DFT results

formula, symmetry, case, functional, remark, formation energy [eV]
trigonal InGa4BP6, P3m1, "P_{Ga}^0 defect (site 3 of 4), 48-atom supercell, elemental reference states", r²SCAN+rVV10, -, 3.07
indium monotelluride, -, "Va_{Te}^0 defect in a sheet, 36-atom supercell, In-rich conditions", PET-OMat-S (machine-learned potential), -, 1.35
Ga4PAs2Sb, Amm2, "neutral Ga vacancy (next to 2 As, 1 P and 1 Sb), 32-atom cell, from the pure elements", PBEsol, -, 2.26
orthorhombic In3Ga2Al3As8, P222, "As_{Al}^0 defect (site 2 of 2), 32-atom supercell, elemental reference states", MACE-MPA-0+D3(BJ) (machine-learned potential), -, 1.88
Au4Ga3Sn3, P3m1, "neutral Au-on-Sn antisite (site 1 of 3), 40-atom cell, from the pure elements", MACE-MPA-0 (machine-learned potential), -, 0.30
Ga5AlAs3Sb3, P3m1, "neutral Al-on-Sb antisite (next to 1 Al and 3 Ga), 48-atom cell, from the pure elements", PBEsol, doubtful, 1.29
trigonal La2Au6Al, P-3m1, "Au_{i}^0 defect, 27-atom supercell, elemental reference states", SevenNet-0 (machine-learned potential), -, 0.45
BaNiCu2, R3m, "neutral Cu-on-Ni antisite, 32-atom cell, from the pure elements", r²SCAN+rVV10, -, -0.07
Sn3Ge7, Imm2, "neutral Sn vacancy (site 3 of 3), 30-atom cell, Sn-rich", SOGGA, doubtful: it includes the strain energy of another functional's geometry, 2.50
orthorhombic LuCoH3, Cmcm, "Va_{H}^0 defect (4-fold site), 30-atom supercell, elemental reference states", PET-OMat-S (machine-learned potential), -, 0.82
tetragonal Ca2PtPd3Al4, P-4m2, "C_{i}^0 defect, 30-atom supercell, elemental reference states", PBEsol, -, 2.20
MgZnGa2Al2O8, Imm2, "neutral O vacancy (next to 1 Al, 2 Ga and 1 Mg), 28-atom cell, from the pure elements", MACE-MPA-0 (machine-learned potential), -, 6.17